Calculated properties

compound, space group, case, functional, result
Ba2Zn2PSbF2, P4mm, -, HSE06, calculated band gap 0.59 eV
MgIrP, No. 187, -, PBEsol, "resistivity times mean free path, ρλ (in the basal plane) 7.777 10⁻¹⁶ Ω m²; resistivity times mean free path, ρλ (along c) 15.67 10⁻¹⁶ Ω m²; Poisson's ratio (Hill average) 0.372; longitudinal speed of sound in a polycrystal 4.443 km/s; transverse speed of sound in a polycrystal 2.008 km/s; elastic Debye temperature 264.9 K"
CsPbCO3F, No. 187, "+1.5% equibiaxial strain in (0001), other strain components zero", PET-OMat-S (machine-learned potential), "energy relative to the unstrained cell 2.544 meV/atom; mean in-plane stress, positive in tension 1.391 GPa"
SrNiSnN, No. 129, -, r2SCAN, volume 18.4 Å³/atom